Q: What does DFT (PBEsol) give for MnCoAs2P2 (No. 3) (superlattice with 2/2 periodicity)?
A: The avg. distance from As to its 4 NNs is 2.355 Å and the avg. distance from P to its 4 NNs is 2.286 Å.

Task: estimate the DFT (PBE) result for ordered AlSb0.5As0.5 (No. 25) (superlattice with 3/3 periodicity).
Answer: avg. distance from As to its 4 NNs 2.521 Å

Task: estimate the DFT (PBEsol) result for ordered In0.75Al0.25As0.5P0.5 (No. 8) (superlattice with 2/2 periodicity).
Answer: avg. distance from As to its 4 NNs 2.595 Å and avg. distance from P to its 4 NNs 2.498 Å

Task: estimate the DFT (PBEsol) result for ZnGeAsP (No. 24) (superlattice with 1/1 periodicity).
Answer: avg. distance from As to its 4 NNs 2.426 Å

Task: estimate the DFT (PBEsol) result for MnCoAs4 (No. 10).
Answer: avg. distance from As to its 4 NNs 2.397 Å